r2SCAN+U gives LiFeCr2O8 (C2/m) a magnetic moment of 0.00 Bohr magnetons per atom.
r2SCAN predicts that YbMgPb (Pnma) has a magnetic moment of 0.00 Bohr magnetons per atom.